{"formula": "Hf2PtSe3Te3", "case": "sulfur on the selenium site (site 2 of 3) in a sheet, 1 out of 9", "xc": "r2SCAN+rVV10+SOC", "remark": "doubtful: it includes the strain energy of another functional's geometry", "substitution energy [eV]": -0.4}